Calculated properties

crystal  symmetry  case  functional  remark  result
hexagonal As1 Hg2 P1 Sr2  P-6m2, No. 187  -  WC  -  average DOS within approximately ±0.2 eV of the Fermi level 0.452 states/eV per atom
monoclinic B1 In2 N1 P2  Cm, No. 8  -  DFT (LDA)  -  average DOS within approximately ±0.2 eV of the Fermi level 0.062 states/eV per atom
tetragonal Ga2 Ru3 Ta1  P4/mmm, No. 123  -  hybrid DFT (HSE06)  doubtful  average DOS within approximately ±0.2 eV of the Fermi level 0.235 states/eV per atom
monoclinic Nb1 Se4 W1  P2/m, No. 10  -  BEEF-vdW  -  average DOS within approximately ±0.2 eV of the Fermi level 0.489 states/eV per atom
orthorhombic Ba2 Ge5 Pd2 Si1  Amm2, No. 38  shear strain of +3.6% between the [010] and [100] directions  OFR2  -  average DOS within approximately ±0.2 eV of the Fermi level 0.357 states/eV per atom; shear stress 1.069 GPa
Mo2Al3  Fdd2  -  hybrid DFT (HSE06)  -  average DOS within approximately ±0.2 eV of the Fermi level 0.446 states/eV per atom
TiNbAlC  P-3m1  -  hybrid DFT (HSE06)  -  average DOS within approximately ±0.2 eV of the Fermi level 0.223 states/eV per atom
HfTiWC2  R3m  -  LAK  -  average DOS within approximately ±0.2 eV of the Fermi level 0.246 states/eV per atom